DFT results

Calculations on Mg3ScAlSiO8 [Cm] with HSE06 hybrid DFT yield a mixing energy relative to Mg3Sc2SiO8 and Mg3Al2SiO8 in the Cm structure of 26.96 meV per atom.